1. Ga2TaSbO8 (space group Cmmm, #65), at 3 GPa: PBEsol mean atomic volume 10.8 Å3/atom
2. TaRh3Co3Al (space group Amm2, #38): HSE06 mean atomic volume 12.7 Å3/atom